Computed values

the reaction Al(N(CH3)2)(C2H5)* → Al(N(CH3)2)* + C2H5* on Al-terminated Al3Ti(110); rev-vdW-DF2 (remark: this method missed its lab check; the top lies below the separated reactants or products); intrinsic activation energy of the surface step, from the adsorbed reactant 0.88 eV